First-principles data

PBEsol predicts that Hg substituting for Zn (site 1 of 3) in Sr2PdAg3Zn4 in P-4m2 (25% Hg) has an electronic density of states near the Fermi level (within about 0.4 eV) of 0.464 states/eV per atom.
PBEsol+SOC gives In substituting for V in UV2O6 in P-31m (1 in 6) (remark: doubtful) an electronic density of states near the Fermi level (within about 0.4 eV) of 0.634 states/eV per atom.
r²SCAN predicts that the point defect Pb_Ga (14-fold site) in YRuGa3 in #221 (1-in-18 replacement) has an electronic density of states near the Fermi level (within about 0.4 eV) of 0.373 states/eV per atom.
HSE06 predicts that the point defect Cd_Ga in Fe6Ga2B in #157 (1-in-6 replacement) has an electronic density of states near the Fermi level (within about 0.4 eV) of 0.273 states/eV per atom, a degree of spin polarisation around EF of -30.28 %, a total spin moment per cell of 49.33 μB and a maximum local spin moment of 3.103 μB.